Calculated properties

compound & space group & theory & electron effective mass [m_0] \\
\hline
monoclinic Li3ScIn2O6 & C2/m, No. 12 & DFT-r2SCAN & 0.45 \\
orthorhombic CsTiON & Pca2_1, No. 29 & DFT-r2SCAN & 1.40 \\
trigonal Ba3Fe3TaSi2O14 & P321, No. 150 & r²SCAN+U & 13.00 \\
monoclinic C8H7KO2Se & P2_1/c, No. 14 & r²SCAN+rVV10 & 22.00 \\
Cd3Te2Se & Cc & r²SCAN+rVV10 & 0.10 \\
ThPaSi2O8 & I-4m2 & DFT-r2SCAN & 28.00 \\
orthorhombic SrAg2SnS4 & I222, No. 23 & DFT-r2SCAN & 0.32 \\
HgGeS & P3m1 & r²SCAN+rVV10 & 0.19 \\